First-principles data

We ran DFT (r2SCAN) on La dissolved in Cu and found that its d(SFE)/dc is -7.97 mJ/m² per at.%, its pure-metal stacking-fault energy is 51.1 mJ/m² and its misfit volume ΔV is 22.4 Å^3.
We ran DFT (r2SCAN) on Na dissolved in Cu and found that its d(SFE)/dc is -2.10 mJ/m² per at.%, its pure-metal stacking-fault energy is 51.1 mJ/m² and its misfit volume ΔV is 7.10 Å^3.
We ran DFT (r2SCAN) on Rh dissolved in Cu and found that its d(SFE)/dc is 2.22 mJ/m² per at.%, its pure-metal stacking-fault energy is 51.1 mJ/m² and its misfit volume ΔV is 2.98 Å^3.
When Li dissolved in Cu is calculated with DFT (r2SCAN), the d(SFE)/dc is -1.02 mJ/m² per at.%, the pure-metal stacking-fault energy is 51.1 mJ/m² and the misfit volume ΔV is 0.374 Å^3.
We ran DFT (r2SCAN) on Si dissolved in Cu and found that its d(SFE)/dc is -5.28 mJ/m² per at.%, its pure-metal stacking-fault energy is 51.1 mJ/m² and its misfit volume ΔV is 0.768 Å^3.
When Al in Cu is calculated with DFT (r2SCAN), the d(SFE)/dc is -4.27 mJ/m² per at.%, the pure-metal stacking-fault energy is 51.1 mJ/m² and the misfit volume ΔV is 2.64 Å^3.